compound & space group & case & observed & theory & remark & result \\
\hline
alpha-Al2O3 & R-3c & vacancy of O next to a vacancy of O, in its lowest form at each charge & - & HSE06 hybrid DFT & not checked against measurements & double donor level (+/2+) above Ev 3.75 eV; pressure coefficient of ε(+2/+1) − EV -20 meV/GPa; d[EC − ε(+2/+1)]/dP 71 meV/GPa \\
3C-SiC & - & phosphorus-hydrogen pair (P_Si–H_i), energetically preferred configuration in each charge state & - & HSE06 hybrid DFT & the pair may not be bound; not checked against measurements & transition level (0/2+) above Ev 1.35 eV; pressure coefficient of ε(+2/0) − EV 0 meV/GPa; d[EC − ε(+2/0)]/dP -2 meV/GPa \\
Si & - & substitutional selenium (Se_Si), μ_tot(q = +2) = 0 μB, μ_tot(q = +1) = 1 μB & Si (Fd-3m): defect level below the conduction band 0.3 eV (for Se, double donor, D0 to D+, DLTS), defect level below the conduction band 306.7 meV (for Se, double donor, 0/+, isolated, ground state 1s(A1)) & HSE06 hybrid DFT & - & double donor level (+/2+) above Ev 0.53 eV; double donor level (+/2+) below Ec 0.60 eV \\
Hf adsorbed on free-standing single-layer 2H-MoS2 & - & - & - & r2SCAN+rVV10 & the same atoms are lower as another defect; such values missed their lab check & double donor level (+/2+) above Ev -0.08 eV; double donor level (+/2+) below Ec 1.85 eV; charge-state transition energy E(+2/+1) on the absolute vacuum scale -6.24 eV; donor level (0/+) above Ev 0.88 eV; donor level (0/+) below Ec 0.89 eV; charge-state transition energy E(+1/0) on the absolute vacuum scale -5.28 eV \\